{"compound": "wurtzite AlN", "space_group": "#186", "system": "Zn_Al–C_N pair, charge -1, spin 1/2, about C3v symmetry, nucleus: Zn with 3 N at 2.00 Å and 1 C at 2.12 Å, part of the defect, 2.12 Å from the atom with the most spin", "method": "r²SCAN on HSE06 geometries", "remark": "the isotropic part lacks core polarization", "isotropic ⁶⁷Zn hyperfine coupling a [MHz]": 2.89, "axial ⁶⁷Zn hyperfine coupling b (A∥ = a + 2b) [MHz]": 14.8}
{"compound": "tetragonal rutile SnO₂", "system": "Zn_Sn, charge +2, spin 2, about C2v symmetry, nucleus: Zn with 4 O at 1.93 to 2.08 Å, part of the defect, 2.33 Å from the atom with the most spin", "method": "DD-PBE0 on HSE06 geometries", "remark": "a lower, rearranged state exists; the isotropic part lacks core polarization", "isotropic ⁶⁷Zn hyperfine coupling a [MHz]": -9.10, "axial ⁶⁷Zn hyperfine coupling b (A∥ = a + 2b) [MHz]": 0.77}
{"compound": "InGaZnO4", "space_group": "P2/m", "system": "N on O's site next to N on O's site, Ga and Zn ordered in rows, charge -1, spin 1/2, on the O site with 2 Ga and 2 Zn at a mean 2.03 Å and the O site with 2 Ga and 2 Zn at a mean 2.03 Å, about C1 symmetry, nucleus: Zn with 1 N at 1.98 Å and 3 O at 1.98 to 2.01 Å, 1.98 Å from the atom with the most spin", "method": "PBEsol on HSE06 geometries", "remark": "the isotropic part lacks core polarization", "isotropic ⁶⁷Zn hyperfine coupling a [MHz]": -20.9, "axial ⁶⁷Zn hyperfine coupling b (A∥ = a + 2b) [MHz]": -2.10}
{"compound": "bixbyite In₂O₃", "space_group": "#206", "system": "Zn_In–Zn_In pair, charge -1, spin 1/2, on the In site with 6 O at a mean 2.18 Å and the In site with 6 O at a mean 2.19 Å, about C1 symmetry, nucleus: Zn with 6 O at 2.07 to 2.25 Å, part of the defect, 2.07 Å from the atom with the most spin", "method": "r²SCAN on HSE06 geometries", "remark": "this charge is never the stable one; the isotropic part lacks core polarization", "isotropic ⁶⁷Zn hyperfine coupling a [MHz]": -32.2, "axial ⁶⁷Zn hyperfine coupling b (A∥ = a + 2b) [MHz]": 3.71}
{"compound": "wurtzite ZnO", "system": "N_O–Li_Zn pair, charge -1, spin 1/2, about C3v symmetry, nucleus: Zn with 1 N at 1.93 Å and 3 O at 1.98 to 2.02 Å, 1.93 Å from the atom with the most spin, mean of 3 alike", "method": "DD-PBE0 on HSE06 geometries", "remark": "the isotropic part lacks core polarization", "isotropic ⁶⁷Zn hyperfine coupling a [MHz]": -25.3, "axial ⁶⁷Zn hyperfine coupling b (A∥ = a + 2b) [MHz]": -2.36}
{"compound": "diamond cubic Si", "space_group": "#227", "system": "Niᵢ–Zn_Si pair, charge -1, spin 1/2, about Cs symmetry, nucleus: Zn with 4 Si at 2.31 to 2.52 Å and 1 Ni at 2.38 Å, part of the defect, 2.38 Å from the atom with the most spin", "method": "r²SCAN on HSE06 geometries", "remark": "the isotropic part lacks core polarization", "isotropic ⁶⁷Zn hyperfine coupling a [MHz]": -3.39, "axial ⁶⁷Zn hyperfine coupling b (A∥ = a + 2b) [MHz]": 6.86}
{"compound": "wurtzite GaN", "space_group": "#186", "system": "Zn_Ga–In_Ga pair, charge 0, spin 1/2, about Cs symmetry, nucleus: Zn with 4 N at 1.98 to 2.13 Å, part of the defect, 2.13 Å from the atom with the most spin", "method": "DD-PBE0 on HSE06 geometries", "remark": "the isotropic part lacks core polarization", "isotropic ⁶⁷Zn hyperfine coupling a [MHz]": -44.6, "axial ⁶⁷Zn hyperfine coupling b (A∥ = a + 2b) [MHz]": 7.03}